LDA predicts that NiAgCu2 (I-4m2) has a DOS within ~0.2 eV of E_F of 0.461 states/eV per atom and an average v_F of 5.937 10⁵ m/s.
PBEsol gives intermetallic PdSn4 (Ccce, No. 68) a DOS within ~0.2 eV of E_F of 0.322 states/eV per atom.
LDA gives ordered Ga0.5Al0.5 (R-3m, No. 166) a DOS within ~0.2 eV of E_F of 0.409 states/eV per atom and an average v_F of 13.77 10⁵ m/s.
r²SCAN gives TaNbS8 (P422) a DOS within ~0.2 eV of E_F of 0.209 states/eV per atom.
PBE predicts that Nb2CN (R-3m, No. 166) (-0.8% strain applied along the [0001] axis) has a DOS within ~0.2 eV of E_F of 0.311 states/eV per atom, an average v_F of 7.199 10⁵ m/s, an energy difference ΔE with respect to the unstrained lattice of 0.877 meV/atom and a σ_uniaxial (tensile > 0) of -3.175 GPa.
r²SCAN predicts that Ni3Cd3AlAs (Pmm2) has a DOS within ~0.2 eV of E_F of 0.353 states/eV per atom.
LDA (VWN) predicts that a 2D slab of AgF (silver fluoride) has a DOS within ~0.2 eV of E_F of 0.442 states/eV per atom.
r²SCAN predicts that Co2ZrSi2 (cobalt zirconium silicide) (I4/mmm, No. 139) (+1.5% strain applied along the [001] axis) has a DOS within ~0.2 eV of E_F of 0.419 states/eV per atom.
LDA predicts that Ti4ZnSnN2 (titanium zinc tin nitride) (P-6m2, No. 187) has a DOS within ~0.2 eV of E_F of 0.559 states/eV per atom.
r²SCAN predicts that intermetallic Re2CoGa (Fm-3m, No. 225) (lattice parameters set to Fe2CoGa values) has a DOS within ~0.2 eV of E_F of 1.032 states/eV per atom, an average v_F of 2.887 10⁵ m/s, a DOS spin polarization near E_F of -54.09 % and a maximum spin magnetic moment on a single atom of 0.980 μB.
revPBE gives intermetallic CaZn2Cu3 (Cmmm, No. 65) (+1.5% strain applied along the [100] axis) (remark: doubtful: the k-mesh, or the interpolation on it, may be too coarse) a DOS within ~0.2 eV of E_F of 0.450 states/eV per atom.
PBE gives TiCoGa5 (P4/mmm) a DOS within ~0.2 eV of E_F of 0.420 states/eV per atom.
LDA predicts that BiFeO3 (bismuth iron oxide) (R3c, No. 161) (+2% biaxial (10-10) strain at constant perpendicular cell length) has a DOS within ~0.2 eV of E_F of 0.668 states/eV per atom, a DOS spin polarization near E_F of -62.62 %, a maximum spin magnetic moment on a single atom of 2.284 μB and a mean in-plane stress σ_∥ (positive = tensile) of 5.452 GPa. In experiments on unstrained BiFeO3 (perovskite, R3c), the ordered moment is 3.7 μB (for Fe, neutron diffraction).
SCAN predicts that Ca6AuSiN2 (Fm-3m, No. 225) has a DOS within ~0.2 eV of E_F of 0.568 states/eV per atom.
AM05 gives intermetallic TaTi2Al6 (C222, No. 21) a DOS within ~0.2 eV of E_F of 1.082 states/eV per atom.
PBEsol predicts that intermetallic Co4MgPb (P-6m2, No. 187) (P = 10 GPa) has a DOS within ~0.2 eV of E_F of 1.669 states/eV per atom, a DOS spin polarization near E_F of -63.04 % and a maximum spin magnetic moment on a single atom of 1.333 μB.